Simulation summary

cuprite (Cu2O), chlorine incorporated on the oxygen sublattice, spin-polarized, total moment 0 μB at charge state +1 and 1 μB at charge state 0; HSE06 (remark: it has rearranged away from the named sites; one charge is never the lowest (negative U); such energies were too low in their lab check); vertical photoionization energy for electron emission from charge state 0 1.62 eV; vertical luminescence energy for valence-band hole capture, initial defect charge 0 0.42 eV
Bi-doped Σ13 (431)[-111] symmetric tilt grain boundary in bcc Mo, 1 solute atom per 1.01 nm²; PBEsol (remark: only its sign in r2SCAN was checked against measurements); Rice-Wang embrittlement energy per solute atom, signed negative for embrittlers and positive for cohesion enhancers, solute not redistributed after cleavage -2.46 eV
amorphous GaZnO_x (Ga/Zn = 1/1), O atom (bonded to 4 Zn; 3.07 Å from the defect) at an O vacancy holding one H (charge -1; as H on metal; the missing O was bonded to 2 Ga and 1 Zn; nearest metals Ga at 1.9 Å, Zn at 2.1 Å, Ga at 2.6 Å, Zn at 3.0 Å and Zn at 3.1 Å); r2SCAN (remark: such values missed their lab check; a learned potential made the glass; metals trap two of the electrons); NQCC C_Q for ¹⁷O -2.47 MHz; electric field gradient asymmetry parameter 0.78
Re segregant at the Σ11 (113)[1-10] STGB in fcc Cu, 1 solute atom per 0.85 nm²; PBEsol (remark: only its sign in r2SCAN was checked against measurements); Δ(2γ_int) per solute atom in the Rice-Wang model, solute at its most stable site on either fracture surface (negative = embrittling) -0.03 eV
AlN, zirconium–titanium complex (Zr_Al–Ti_Al), charge +1, spin 1/2, about Cs symmetry, nucleus: Ti with 4 N at 1.94 to 2.07 Å, part of the defect and with the most spin; HSE06; Voronoi atomic spin population ρ 0.806 electrons; net s-electron spin within the atom's projector augmented-wave sphere 0.006 electrons; N_p↑ − N_p↓ in the atom's PAW sphere 0.006 electrons; atomic d spin population ρ_d (PAW sphere) 0.757 electrons
amorphous In-Ga oxide (In:Ga = 3:1), In atom (with a share of the trapped electrons; neighbours O at 2.10, 2.15 and 2.24 Å; nearest metal In at 2.95 Å; 3.26 Å from the defect) at interstitial H (charge -1; as a hydroxyl; nearest metals Ga at 2.3 Å, In at 2.7 Å, In at 2.8 Å, In at 2.9 Å and In at 3.1 Å); HSE06 ΔSCF on r²SCAN geometries (remark: not checked against measurements; a learned potential made the glass; metals trap two of the electrons, and in HSE06 such forms are almost never as stable as charge +1; includes a lasting rearrangement of the glass; without the cell's charged background, about 0.2 eV higher per unit of positive charge); core-electron binding energy shift ΔCEBE of In 3d from the In mean in the defect-free film -0.17 eV
gas-phase abstraction reaction of BBr3 with GeH3 to give BBr2 and GeH3Br; r²SCAN-D4//ωB97X-D3(BJ) (remark: the same calculation in ωB97M-V missed its lab check on activation energies; the saddle lies below the separated products); H(TS) − H(separated reactants) at 298 K on the doublet (S = 1/2) surface 48.7 kJ mol⁻¹
hexagonal La2O3 in P-3m1, yttrium–yttrium complex (Y_La–Y_La), charge +1, spin 1/2, about Cs symmetry, nucleus: Y with 7 O at 2.22 to 2.89 Å, part of the defect, 2.56 Å from the atom with the most spin, mean of 2 alike; HSE06 (remark: the isotropic part lacks core polarization); ⁸⁹Y hyperfine A-tensor eigenvalue of smallest magnitude 8.89 MHz; yttrium-89 principal hyperfine coupling of intermediate magnitude 9.13 MHz; largest-magnitude principal value of the ⁸⁹Y hyperfine tensor 10.0 MHz
amorphous InZnO_x (In/Zn = 1/1), In atom (bonded to 5 O; 2.67 Å from the defect) at an O vacancy (charge +2; the missing O was bonded to 2 In and 2 Zn; nearest metals In at 2.4 Å, In at 2.7 Å, Zn at 2.7 Å, Zn at 2.7 Å and Zn at 2.7 Å); r2SCAN (remark: not checked against measurements; a learned potential made the glass; without the cell's charged background, about 0.2 eV higher per unit of positive charge; with the core hole its sign may differ); initial-state In 1s binding energy relative to the average for indium in the defect-free film 0.42 eV; ΔE_B(In 1s, initial state) with respect to the same site in the defect-free cell 0.42 eV
the reaction CH2OH* → HCHO* + H* on Al-terminated Ni2Al3(10-11); rev-vdW-DF2; O–H distance in the transition state, breaking bond 1.36 angstrom; magnitude of the TS imaginary frequency with the slab atoms held fixed 1387 cm-1; q_Bader(ads) at the TS -1.53 e; zero-point energy contribution to the forward activation barrier -0.19 eV
SiC in P63mc, Si on C's site at the C core of the Frank partial of vacancy type, polytype 4H, Burgers vector b = 1/4[0001], line sense ⟨11-20⟩, fault lying in (0001), best core structure located, defects 12.3 Å apart along the core; dielectric-dependent r²SCAN hybrid on r²SCAN geometries (remark: the same calculation in r2SCAN missed its lab check in Si); segregation energy to the dislocation for charge state 0, sign chosen so that positive means attraction 4.41 eV
Ge–Si bond cleavage in Ge(SiH3)(OH)F-SiH3 (a cluster model of SiGe) by HF in aqueous solution, 3 extra explicit H2O, [etchant] = 1 M, associative pathway; ωB97M-V/C-PCM//B3LYP-D4 (remark: this method missed its lab check; in ωB97M-V/SMD it lies below a neighboring minimum, so is no barrier from that side); activation free energy ΔG‡ from the isolated reactants to TS1 at 25 °C (H transfer with formation of the Ge-F bond) 30.4 kJ mol⁻¹